ordered Mg0.8Cd0.2Se in P3m1, no. 156, n-type conduction
functional: r2SCAN+SOC
Seebeck coefficient (1e+18 cm⁻³ doping, 600 K): -384 uV/K
Seebeck coefficient (1e+19 cm⁻³ doping, 600 K): -188 uV/K
Seebeck coefficient (1e+20 cm⁻³ doping, 600 K): -37 uV/K

BaGa2O3S in Imm2, no. 44, p-type conduction
functional: r2SCAN+SOC
remark: The holes are so heavy that they may hop rather than move in bands, which the calculation assumes
Seebeck coefficient (1e+18 cm⁻³ doping, 600 K): 774 uV/K
Seebeck coefficient (1e+19 cm⁻³ doping, 600 K): 576 uV/K
Seebeck coefficient (1e+20 cm⁻³ doping, 600 K): 377 uV/K
Seebeck coefficient (1e+21 cm⁻³ doping, 600 K): 174 uV/K

RuSi2 in Cmce, holes
functional: HSE06+SOC
Seebeck coefficient (1e+18 cm⁻³ doping, 600 K): 379 uV/K
Seebeck coefficient (1e+19 cm⁻³ doping, 600 K): 195 uV/K
Seebeck coefficient (1e+20 cm⁻³ doping, 600 K): 105 uV/K
Seebeck coefficient (1e+21 cm⁻³ doping, 600 K): 82 uV/K

TiRhAs (titanium rhodium arsenide) in F-43m, no. 216, n-type conduction
functional: r2SCAN+SOC
remark: The undoped crystal's own electrons and holes change the coefficient by 10 μV/K or more up to 10¹⁸ per cm³ at 900 K, and the second set's often at heavier doping and lower temperature too. Those values hang on the gap, and on giving electrons and holes the same relaxation time. r2SCAN usually makes a gap too narrow. HSE06 gives these bands a gap of 1.59 eV
Seebeck coefficient (1e+18 cm⁻³ doping, 600 K): -655 uV/K
Seebeck coefficient (1e+19 cm⁻³ doping, 600 K): -458 uV/K
Seebeck coefficient (1e+20 cm⁻³ doping, 600 K): -269 uV/K
Seebeck coefficient (1e+21 cm⁻³ doping, 600 K): -138 uV/K

Tl3BSe3 in P2_1/m, no. 11, n-type conduction
functional: r2SCAN+SOC
remark: The undoped crystal's own electrons and holes change the coefficient by 10 μV/K or more up to 10¹⁸ per cm³ at 900 K, and the second set's often at heavier doping and lower temperature too. Those values hang on the gap, and on giving electrons and holes the same relaxation time. r2SCAN usually makes a gap too narrow. HSE06 gives these bands a gap of 1.10 eV
Seebeck coefficient (1e+18 cm⁻³ doping, 600 K): -600 uV/K
Seebeck coefficient (1e+19 cm⁻³ doping, 600 K): -402 uV/K
Seebeck coefficient (1e+20 cm⁻³ doping, 600 K): -209 uV/K
Seebeck coefficient (1e+21 cm⁻³ doping, 600 K): -59 uV/K

Ag2AlF5 in Immm, electrons
functional: HSE06+SOC
Seebeck coefficient (1e+18 cm⁻³ doping, 600 K): -514 uV/K
Seebeck coefficient (1e+19 cm⁻³ doping, 600 K): -318 uV/K
Seebeck coefficient (1e+20 cm⁻³ doping, 600 K): -139 uV/K

YAgSn in P63mc, electrons
functional: HSE06+SOC
Seebeck coefficient (1e+18 cm⁻³ doping, 600 K): -23 uV/K
Seebeck coefficient (1e+19 cm⁻³ doping, 600 K): -23 uV/K
Seebeck coefficient (1e+20 cm⁻³ doping, 600 K): -24 uV/K
Seebeck coefficient (1e+21 cm⁻³ doping, 600 K): -26 uV/K

InO(OH) in Pmn2_1, no. 31, p-type conduction
functional: r2SCAN+SOC
Seebeck coefficient (1e+18 cm⁻³ doping, 600 K): 852 uV/K
Seebeck coefficient (1e+19 cm⁻³ doping, 600 K): 654 uV/K
Seebeck coefficient (1e+20 cm⁻³ doping, 600 K): 457 uV/K
Seebeck coefficient (1e+21 cm⁻³ doping, 600 K): 271 uV/K